Computed values

Calculations on the transition state of the gas-phase protolysis Ru(Me-amd)2(CO)2 + HCl → Ru(Me-amd)Cl(CO)2 + HMe-amd (singlet path, step 2 of 2; HMe-amd: N,N'-dimethylacetamidine, Me-amd: N,N'-dimethylacetamidinate) with ωB97X-D3(BJ) yield a ruthenium–nitrogen distance for the bond that the reaction cleaves of 2.09 angstrom, a Ru-N Mayer bond order (bond broken by the reaction) of 0.65, a hydrogen–chlorine distance for the bond that the reaction cleaves of 1.89 angstrom, a H-Cl Mayer bond order (bond broken by the reaction) of 0.36, a Ru-Cl bond distance (bond that forms during the reaction) of 3.37 angstrom and a MBO of the Ru–Cl bond that forms in the reaction of 0.16.